Simulation summary

DD-RSH-CAM gives Si incorporated on the Al sublattice in Al3As4In (space group P-43m, no. 215) (an ordered alloy) a d_NN(Si–As) at q = 0 of 2.43 Å, a Si displacement from the ideal lattice site, charge state 0 of 0.03 Å, a d_NN(Si–As) at q = -1 of 2.40 Å and a Si displacement from the ideal lattice site, charge state -1 of 1.41 Å.